At the DFT (PBE) level, CoCuAl₂ in #123 shows a DOS within ~0.2 eV of EF of 0.362 states/eV per atom, an average Fermi velocity of 5.829 10⁵ m/s, a spin polarization near EF of 3.75 %, an arithmetic mean of the Voigt and Reuss shear moduli of 71.55 GPa, a VRH Young's modulus of 183.8 GPa and an elastic stiffness c11 of 209.7 GPa.